{"compound": "Si: silicon with 2 O added, structure 3900e3", "method": "PBEsol", "energy relative to the starting structure [eV]": -0.03}
{"compound": "TiN: the TiN(001) surface with 2 O and 1 H added, and 1 N removed, structure 1572a4", "method": "PBEsol", "energy relative to the starting structure [eV]": 0.54}
{"compound": "MgO: MgO with 4 H added and 1 Mg removed, in charge state +2, structure 194c62", "method": "PBEsol", "energy relative to the starting structure [eV]": -2.07}
{"compound": "WSe2: monolayer WSe2 with 2 O and 1 H added, and 1 Se removed, structure a7a6bf", "method": "PBEsol", "energy relative to the starting structure [eV]": 1.61}
{"compound": "HfO2: monoclinic HfO2 with 2 C and 1 N added, and 1 O removed, in charge state +1, structure fdbbdf", "method": "PBEsol", "energy relative to the starting structure [eV]": -1.72}
{"compound": "SiC: 4H-SiC with 2 Al and 3 C added, and 2 Si removed, in charge state −1, structure 33b25c", "method": "PBEsol", "energy relative to the starting structure [eV]": -0.32}
{"compound": "GaAs: GaAs with 2 N and 1 O added, and 1 As removed, in charge state +1, structure 05879f", "method": "PBEsol", "energy relative to the starting structure [eV]": -0.98}
{"compound": "GaN: GaN with 2 C added and 1 N removed, structure 0486e9", "method": "PBEsol", "energy relative to the starting structure [eV]": -0.39}
{"compound": "In2O3: In2O3 with 1 Ga, 1 Sn and 1 H added, and 2 In and 1 O removed, in charge state +2, structure 42f757", "method": "PBEsol", "energy relative to the starting structure [eV]": -0.30}
{"compound": "MoS2: monolayer MoS2 with 3 O added, structure 874278", "method": "PBEsol", "energy relative to the starting structure [eV]": -5.33}
{"compound": "SiO2: α-quartz with 1 F, 1 N and 3 H added, in charge state −1, structure 103639", "method": "PBEsol", "energy relative to the starting structure [eV]": -0.03}
{"compound": "C: diamond with 1 B and 1 S added, and 4 C removed, structure 74bc39", "method": "r²SCAN", "energy relative to the starting structure [eV]": -0.63}
{"compound": "InP: InP with 1 Be, 1 Mg and 2 H added, and 2 In removed, structure 96e5bb", "method": "PBEsol", "energy relative to the starting structure [eV]": 0.18}
{"compound": "CdTe: CdTe with 2 Cl added and 3 Te removed, in charge state +2, structure 3cbc6a", "method": "PBEsol", "energy relative to the starting structure [eV]": -0.06}
{"compound": "AlN: AlN with 1 C and 2 O added, and 2 N removed, structure 45cb59", "method": "PBEsol", "energy relative to the starting structure [eV]": -0.28}
{"compound": "InAs: InAs with 4 As added, in charge state +1, structure e4f3e6", "method": "PBEsol", "energy relative to the starting structure [eV]": 0.02}
{"compound": "Cu: the Cu(111) surface with 3 O and 3 H added, structure 0a08ba", "method": "PBEsol", "energy relative to the starting structure [eV]": -3.55}
{"compound": "ZrO2: monoclinic ZrO2 with 1 N and 3 H added, and 2 O removed, in charge state +2, structure cf0095", "method": "r²SCAN", "energy relative to the starting structure [eV]": -0.63}
{"compound": "InSe: monolayer InSe with 1 Au and 2 O added, and 1 Se removed, structure b30d55", "method": "r²SCAN", "energy relative to the starting structure [eV]": -3.56}
{"compound": "Ge: the Ge(001) surface with 1 O, 2 P and 2 H added, structure 62f23c", "method": "PBEsol", "energy relative to the starting structure [eV]": -2.52}